iridium cobalt silicide IrCoSi2 in No. 4
functional: PET-OMat-S (machine-learned potential)
enthalpy of formation: -0.57 eV per atom